Zr2RuPdBi2 (I-42d); r2SCAN meta-GGA; energy spacing of the two uppermost valence bands 0.00 eV
KRhTe$_{2}$ (P-3m1, #164); r2SCAN+rVV10; energy spacing of the two uppermost valence bands 0.00 eV
Ba2SiSe4 (P21/m); r2SCAN+rVV10; energy spacing of the two uppermost valence bands 0.06 eV
BaSrCa$_{2}$Cl$_{8}$ (P2/m, #10); r2SCAN+rVV10; energy spacing of the two uppermost valence bands 0.01 eV
FrSb2S4 (P-1); r2SCAN+rVV10; energy spacing of the two uppermost valence bands 0.31 eV
RbBeGaBr$_{4}$ (P2$_{1}$/m, #11); r2SCAN+rVV10; energy spacing of the two uppermost valence bands 0.16 eV
Na6SeO6 (R-3); r2SCAN meta-GGA; energy spacing of the two uppermost valence bands 0.00 eV
K3Cu3Nb2Se8 (C2/c); r2SCAN+rVV10; energy spacing of the two uppermost valence bands 0.00 eV